Computed values

[rSCAN] CrRh4 (space group I4/m), -3% biaxial strain in the (001) plane: D(E) averaged from about 0.2 eV below to about 0.2 eV above E_F = 0.919 states/eV per atom, spin polarization near the Fermi level = 29.75 %, largest atomic spin magnetic moment = 2.755 μB